Calculated properties

Within r2SCAN+rVV10, P63/mmc Er(0001) on P63mc BeO(0001)A is found to have a shortest distance across of 2.20 Å and an interface dipole of -0.25 eV.

Within r2SCAN+rVV10 with HSE06 band edges, Sc₂Si₂O₇ (110) (thortveitite type) covered by W (110) is found to have an electron barrier of 1.88 eV.

Within r2SCAN+rVV10, a hexagonal C (0001)/Mo₂N (001) stack is found to have a work of separation of 0.64 J/m², a shortest distance across of 2.70 Å and a contact potential of 0.50 eV.

Within r2SCAN, S substituting for Sb at the InAs/GaSb(001) heterointerface (impurity sheet density 1.33×10¹⁴ cm⁻²) is found to have a segregation energy (from the interior of GaSb) of -0.32 eV.

Within HSE06 + spin-orbit coupling, the MgSTe (Te fraction 0.1875)/CdS interface, coherently strained to (001)-oriented Zn₀.₀₆₂₅Mg₀.₉₃₇₅Se is found to have an electron barrier from the first layer into the second of -1.385 eV, a hole barrier from the first layer into the second of 0.166 eV, a theoretical first layer's gap of 3.283 eV and a theoretical second layer's gap of 2.064 eV.

the ZrO₂–largely disordered CrHf interface was studied in r2SCAN (remark: a learned potential made the glass; this method failed its lab check), where its effective work function equals 3.530 eV.

NbRh on diamond(110) was studied in r2SCAN, where its interface energy equals 3.73 J/m².

a PtGe₂ (110)/hexagonal MoS₂ (0001) stack was studied in r2SCAN+rVV10 (remark: this method failed a lab check: work of separation), where its work of separation equals 0.45 J/m².

Within r2SCAN+rVV10, a TiC (100)/YSi (001) stack is found to have a work of separation of 2.06 J/m², a shortest distance across of 1.86 Å and a contact potential of 1.40 eV.

Cr(110) on Sr-ended SrHfO3(101) (orthorhombic perovskite structure) was studied in r2SCAN+rVV10, where its spacing equals 2.57 Å.

Within r2SCAN+rVV10, a LaCuOSe (100)/Cu₂CdSiTe₄ (110) stack is found to have a work of separation of 0.72 J/m², a shortest distance across of 2.31 Å and an interface dipole of -1.28 eV.

the ZrO₂–Cu₃Ru interface was studied in r2SCAN (remark: a learned potential made the glass; this method failed a lab check: effective work function on HfO₂), where its effective work function equals 4.093 eV.